First-principles data

AlInS2Se (Cmc21, #36) by HSE06+D3 -> volume 23.6 Å³/atom
As2GaIn5Sb4 (C2, #5) by PET-MAD-S 1.6+D3(BJ) (machine-learned potential) -> shear modulus (Hill average) 23.17 GPa, Young's modulus (Hill average) 60.06 GPa, Poisson's ratio (Hill average) 0.296, Vickers hardness (empirical estimate) 3.499 GPa, longitudinal speed of sound in a polycrystal 3.742 km/s, transverse speed of sound in a polycrystal 2.014 km/s
Nb3Rh7 (C2/m, #12) by SevenNet-0 (machine-learned potential) -> bulk modulus 231 GPa
F6ReZn(11-20) surface (R-3, #148), 7.8-Å-thick slab by GGA-PBEsol -> largest spin moment on one atom 1.683 μB
Al4AsIn3P6 (Cm, #8), point defect B_Al (site 3 of 4), 1/12 substitution by LC-ωPBE+SOC -> calculated widest gap near the Fermi level 6.262 eV, calculated gap between filled and empty levels 6.262 eV
Hf4GeC2P (P-6m2), (11-20) surface, 8.3 Å film by rev-vdW-DF2 (remark: doubtful: it includes the strain energy of another functional's geometry) -> surface energy 2.57 J/m2
Al4Au8Ca (C2/m, #12) by HSE -> density of states within about 0.4 eV of the Fermi level 0.259 states/eV per atom
Ba3N3Ru(0001) surface (P63/m, #176), 8.2-Å-thick slab by DFT-LDA -> density of states within about 0.2 eV of the Fermi level 1.086 states/eV per atom
B2CoCr2 (P4/mbm, #127) by GGA-PBEsol -> lowest optical phonon at the zone centre (negative if imaginary) 212.9 cm⁻¹
NiPd5(110) surface (P4/mmm, #123), 5.8-Å-thick slab by HSE -> net magnetic moment 0.53 μB/atom
Al2CoCrPt2Ti2 (P-4m2, #115) by GGA-PBEsol -> density of states within about 0.4 eV of the Fermi level 0.588 states/eV per atom, spin polarisation near the Fermi level 11.82 %, largest spin moment on one atom 1.108 μB
SnSi3C2Ge2 (P3m1) by GGA-PBEsol -> density of states within about 0.2 eV of the Fermi level 0.134 states/eV per atom, shear modulus (Hill average) 61.71 GPa, Young's modulus (Hill average) 154.8 GPa, elastic constant C11 173.0 GPa, elastic constant C12 66.83 GPa, elastic constant C13 52.62 GPa
Pt3Rh(110) surface (P4/mmm, #123), 7.8-Å-thick slab by r²SCAN -> surface energy 2.16 J/m2
HgSe2Sn (R3m, #160), nanosheet, number of layers: 1 by HISS (remark: doubtful) -> electron affinity 4.30 eV
Hf3Pt2S3Se7 (P3m1) by vdW-DF3-opt2 -> calculated gap between filled and empty levels 0.078 eV
AgInLaMg (F-43m, #216) by GGA-PBEsol -> elastic constant C44 25.82 GPa, Poisson's ratio (Hill average) 0.346, longitudinal speed of sound in a polycrystal 3.627 km/s, transverse speed of sound in a polycrystal 1.760 km/s, elastic Debye temperature 204.0 K
BaCaSb2Sn (C2, #5) by HSE (remark: doubtful: it includes the strain energy of another functional's geometry) -> energy of mixing from Ba2SnSb2 and Ca2SnSb2 in the Immm structure 35.34 meV/atom
ordered In0.75Ga0.25S (Cm, #8) by rev-vdW-DF2 -> formation energy -0.61 eV/atom
rutile O2Sn (P42/mnm, #136), point defect Pt_Sn, 1/8 substitution by LAK (remark: doubtful: it includes the strain energy of another functional's geometry) -> substitution energy 4.01 eV
Ir3Ru3V2 (Pm, #6), neutral point defect Ru_V (site 1 of 2), cell size N_atoms = 32 by HSE12s -> density of states within about 0.4 eV of the Fermi level 0.565 states/eV per atom
La2AuGe (P4/mmm), (110) surface, 10.3 Å film by r²SCAN -> work function 3.34 eV
PRh3Y (I4mm, #107), point defect Pt_Rh (12-fold site), 1/15 substitution by HSE -> substitution energy -0.35 eV
FrInO2 (I-42d, #122), neutral point defect V_Fr, cell size N_atoms = 32 by SOGGA -> calculated widest gap near the Fermi level 1.659 eV, calculated gap between filled and empty levels 0.000 eV
SrPdIn4 (Cmcm) by DFT-LDA -> volume 23.2 Å³/atom